First-principles data

Ca₄InSnP₂ [Amm2] | r²SCAN+rVV10 | small-sphere absorption in water over the 400–700 nm range: 19 μm²/μm³ | small-sphere absorption in water over the 700–1350 nm range: 8.6 μm²/μm³
La2Au3Zn5 [Ibam] | r2SCAN | small-sphere absorption in water over the 400–700 nm range: 25 μm²/μm³ | small-sphere absorption in water over the 700–1350 nm range: 4.0 μm²/μm³
HfFe₄P₁₂ [Im3̄] | r2SCAN | small-sphere absorption in water over the 400–700 nm range: 6.3 μm²/μm³ | small-sphere absorption in water over the 700–1350 nm range: 2.7 μm²/μm³
LaIr₂SnP [P4/nmm] | r2SCAN | small-sphere absorption in water over the 400–700 nm range: 12 μm²/μm³ | small-sphere absorption in water over the 700–1350 nm range: 5.3 μm²/μm³
SrRh2SnBi [P4/nmm] | r2SCAN | small-sphere absorption in water over the 400–700 nm range: 30 μm²/μm³ | small-sphere absorption in water over the 700–1350 nm range: 6.8 μm²/μm³
BaCaGa₂ [Pnma] | r2SCAN | small-sphere absorption in water over the 400–700 nm range: 25 μm²/μm³ | small-sphere absorption in water over the 700–1350 nm range: 5.2 μm²/μm³
DyOs2 [P63/mmc] | r2SCAN | small-sphere absorption in water over the 400–700 nm range: 11 μm²/μm³ | small-sphere absorption in water over the 700–1350 nm range: 3.6 μm²/μm³
TaRhIr₂ [P4/mmm] | r2SCAN | small-sphere absorption in water over the 400–700 nm range: 5.8 μm²/μm³ | small-sphere absorption in water over the 700–1350 nm range: 3.6 μm²/μm³